When Pr2Zr2O7 (space group Fd-3m) is calculated with DFT-HSE06 (remark: 4f levels left out), the computed smallest direct gap is 5.32 eV.

When a (112)-oriented surface of tetragonal La$_2$MgAl$_7$ (space group P$\bar{4}$m2, tetragonal) is calculated with DFT-r2SCAN, the vacuum work function is 4.05 eV.

We ran DFT-r2SCAN on rhombohedral Tl$_2$Ca$_3$Cl$_8$ (space group R$\bar{3}$m, rhombohedral) and found that its V/N is 32.7 Å³/atom.

We ran r2SCAN+rVV10 on orthorhombic Zr$_4$PbC$_2$ (space group Cmcm, orthorhombic) and found that its bulk modulus is 156 GPa.

We ran DFT-r2SCAN on monoclinic K$_3$Os$_2$O$_8$ (space group C2/m, monoclinic) (remark: the magnetic order is undecided) and found that its highest magnetic moment on any atom is 0.49 Bohr magnetons, its magnetic polarization J is 0.00 T and its abs((N_↑ − N_↓)/(N_↑ + N_↓)) at E$_F$ is 0.00 %.

We ran r2SCAN+rVV10 on zinc-blende magnesium monosulfide and found that its self-trapped hole level depth is 0.79 eV and its E$_{ST}$ (hole) is 0.19 eV.

We ran DFT-r2SCAN on the (10-17) surface of LaMg2Ni9 (space group R-3m) and found that its surface energy per unit area is 1.89 J/m².

We ran DFT-r2SCAN on Sn2Si2O7 (space group P-1) and found that its bulk modulus is 102 GPa.

When monoclinic Ag$_2$ZnSiO$_4$ (space group Pc, monoclinic) is calculated with DFT-r2SCAN, the shear modulus G is 18 GPa and the elastic modulus (E) is 52 GPa.

We ran DFT-r2SCAN on a (010)-oriented surface of orthorhombic Ca$_2$Ga$_2$O$_5$ (space group Ima2, orthorhombic) and found that its VBM depth below vacuum is 6.23 eV.

We ran DFT-r2SCAN on YMgCu10 (space group Pmmm) and found that its shear modulus G is 50 GPa and its elastic modulus (E) is 131 GPa.

We ran DFT-PBEsol on orthorhombic Al$_5$Ge (space group Cmmm, orthorhombic) and found that its E$_{form}$ is 0.05 eV/atom.